## α-quartz silica (P3_221), defect pair of fluorine replacing oxygen and hafnium replacing silicon, N↑ − N↓ equivalent to 0 μB at q = +1 and 1 μB at q = 0, higher-lying local minimum at q = 0
DD-r2SCAN results
remark: it has rearranged away from the named sites; one charge is never the lowest (negative U); one vibration describes it poorly; such values missed their lab check
HR factor, q = +1, starting at the q = 0 geometry: 79
ħω_eff, charge state q = +1, along the +1/0 configuration coordinate: 23 meV
HR factor, q = 0, starting at the q = +1 geometry: 91
ħω_eff, charge state q = 0, along the +1/0 configuration coordinate: 18 meV
0 K emission peak width (FWHM) for capture of a CBM electron by the +1 charge state: 0.48 eV
luminescence band width at 0 K for capture of a hole by the defect with charge 0: 0.48 eV

## antiferrodistortive STO, cadmium replacing titanium, net spin moment: 0 μB for charge 0, 1 μB for charge -1
r2SCAN results
remark: one charge is never the lowest (negative U); one vibration describes it poorly; depends on the cell's size; may include a distortion of the host itself; from an extrapolated curve; such values missed their lab check
HR factor, q = 0, starting at the q = -1 geometry: 63
HR factor, q = -1, starting at the q = 0 geometry: 150

## anatase titanium dioxide, nitrogen replacing oxygen, N↑ − N↓ equivalent to 2 μB at q = +3 and 1 μB at q = +2, higher-lying local minimum at q = +2
DD-r2SCAN results
remark: one charge is never the lowest (negative U); one vibration describes it poorly; such values missed their lab check
HR factor, q = +3, starting at the q = +2 geometry: 58
ħω_eff, charge state q = +3, along the +3/+2 configuration coordinate: 21 meV
HR factor, q = +2, starting at the q = +3 geometry: 42
ħω_eff, charge state q = +2, along the +3/+2 configuration coordinate: 31 meV

## monoclinic gallium(III) oxide, defect pair of nitrogen replacing oxygen and an oxygen vacancy defect, at O sites with 3 Ga neighbors (average 1.91 Å) and 4 Ga neighbors (average 2.01 Å), spin moment 0 μB in the +1 charge state and 1 μB in the 0 charge state, with the +1 charge state in a metastable structure
HSE06 results
remark: one charge is never the lowest (negative U); one vibration describes it poorly; from an extrapolated curve; such values missed their lab check
HR factor, q = 0, starting at the q = +1 geometry: 100

## bixbyite indium(III) oxide, arsenic replacing oxygen, N↑ − N↓ equivalent to 0 μB at q = +3 and 1 μB at q = +2, higher-lying local minimum at q = +3
HISS results
remark: it has rearranged away from the named sites; a lower electronic state was found; one charge is never the lowest (negative U); one vibration describes it poorly; such values missed their lab check
HR factor, q = +3, starting at the q = +2 geometry: 48
ħω_eff, charge state q = +3, along the +3/+2 configuration coordinate: 52 meV
ħω_eff, charge state q = +2, along the +3/+2 configuration coordinate: 36 meV

## sapphire (aluminum oxide), platinum replacing aluminum, net spin moment: 1 μB for charge -4, 0 μB for charge -5
r2SCAN results
remark: it has rearranged away from the named sites; one charge is never the lowest (negative U); the same atoms are lower as another defect; an unsure charge correction; one vibration describes it poorly; such values missed their lab check
HR factor, q = -4, starting at the q = -5 geometry: 39
ħω_eff, charge state q = -4, along the -4/-5 configuration coordinate: 42 meV
HR factor, q = -5, starting at the q = -4 geometry: 41
ħω_eff, charge state q = -5, along the -4/-5 configuration coordinate: 48 meV
luminescence band width at 0 K for capture of a hole by the defect with charge -5: 0.50 eV

## rock salt magnesium oxide, hydrogen interstitial, net spin moment: 0 μB for charge +1, 1 μB for charge 0
r2SCAN results
remark: one charge is never the lowest (negative U); one vibration describes it poorly; such values missed their lab check
HR factor, q = +1, starting at the q = 0 geometry: 20
ħω_eff, charge state q = +1, along the +1/0 configuration coordinate: 205 meV
ħω_eff, charge state q = 0, along the +1/0 configuration coordinate: 66 meV
luminescence band width at 0 K for capture of a hole by the defect with charge 0: 0.62 eV

## 4H-silicon carbide, defect pair of boron replacing carbon and the hydrogen interstitial, at a cubic (k) C lattice site, total spin moment 1 μB in the -1 charge state and 0 μB in the -2 charge state
HSE06 results
remark: one charge is never the lowest (negative U); the pair isn't bound at some charges; one vibration describes it poorly; such values missed their lab check
HR factor, q = -1, starting at the q = -2 geometry: 9.9
ħω_eff, charge state q = -1, along the -1/-2 configuration coordinate: 97 meV
ħω_eff, charge state q = -2, along the -1/-2 configuration coordinate: 103 meV
luminescence band width at 0 K for capture of a hole by the defect with charge -2: 0.46 eV

## zircon-type hafnium silicate, fluorine replacing oxygen, net spin moment: 0 μB for charge +1, 1 μB for charge 0
HSE06 results
remark: one charge is never the lowest (negative U); one vibration describes it poorly; such values missed their lab check
HR factor, q = +1, starting at the q = 0 geometry: 52
ħω_eff, charge state q = +1, along the +1/0 configuration coordinate: 61 meV
ħω_eff, charge state q = 0, along the +1/0 configuration coordinate: 41 meV
luminescence band width at 0 K for capture of a hole by the defect with charge 0: 0.64 eV

## alpha-quartz germania (P3_121), magnesium replacing germanium, N↑ − N↓ equivalent to 0 μB at q = 0 and 1 μB at q = -1, higher-lying local minimum at q = 0
HSE06 results
remark: it has rearranged away from the named sites; a lower electronic state was found; one vibration describes it poorly; from an extrapolated curve; such values missed their lab check
HR factor, q = -1, starting at the q = 0 geometry: 210

## ZB gallium arsenide, defect pair of an arsenic vacancy defect and the hydrogen interstitial, net spin moment: 1 μB for charge -1, 0 μB for charge -2
r2SCAN results
remark: one charge is never the lowest (negative U); the same atoms are lower as another defect; one vibration describes it poorly; from an extrapolated curve; such values missed their lab check
HR factor, q = -1, starting at the q = -2 geometry: 38

## cubic scandia (Ia-3), hydrogen interstitial, net spin moment: 0 μB for charge +1, 1 μB for charge 0
HSE06 results
remark: one charge is never the lowest (negative U); one vibration describes it poorly; from an extrapolated curve; such values missed their lab check
HR factor, q = 0, starting at the q = +1 geometry: 52